Computed values

With r2SCAN+rVV10, we obtain for a surface O atom (bonded to 3 Zr; 1.2 Å below the surface's top heavy atom; one of 9 alike) of hydroxylated monoclinic ZrO2(-111), with 4.5 bridging OH per nm² a min. O-Zr bond distance of 2.08 angstrom and a length of the longest oxygen–zirconium bond of 2.27 angstrom.